{"compound": "Rb3ThF7", "space_group": "Cm", "method": "hybrid DFT (HSE06)", "calculated band gap [eV]": 8.02}